First-principles data

[HSE06 hybrid DFT] monoclinic hafnium oxide (P2_1/c), technetium-for-hafnium substitution, net spin 2 μB at charge +1 and 3 μB at charge 0 (remark: such values missed their lab check): E_rel (q = +1, from the q = 0 geometry) = 1.34 eV, Huang–Rhys factor S for relaxation in charge state +1 from the geometry of charge state 0 = 33, effective vibrational quantum ħΩ at charge +1 along the generalized coordinate Q between charge states +1 and 0 = 35 meV, E_rel (q = 0, from the q = +1 geometry) = 1.57 eV, Huang–Rhys factor S for relaxation in charge state 0 from the geometry of charge state +1 = 51, effective vibrational quantum ħΩ at charge 0 along the generalized coordinate Q between charge states +1 and 0 = 27 meV